r2SCAN molecular dynamics predicts that one impact of a neutral 14.3 eV Xe atom on clean Pt(111) surface (incident at 45° from the normal, on a line that passes 0.88 Å from Pt at the top and 1.29 Å from Pt at the top, slab at 0 K) (remark: not checked against measurements; one trajectory, not a mean) has an outgoing kinetic energy of the scattered xenon projectile of 6.10 eV, a scattered Xe energy normalized to its incident energy of 42.6 %, a polar exit angle θ_f of scattered Xe, measured from the normal of 53 deg and a deflection angle of the reflected Xe from its incoming direction of 85 deg.